Simulation summary

ordered Sn0.25Ge0.75Se (Pm, #6) was studied in r2SCAN+rVV10, where its rigidity modulus equals 20.3 GPa, its Young's modulus E equals 49.5 GPa, its transverse contraction ratio equals 0.22, its ρ equals 5.53 g/cc, its incompressibility K equals 26.6 GPa and its universal anisotropy factor AU equals 1.6.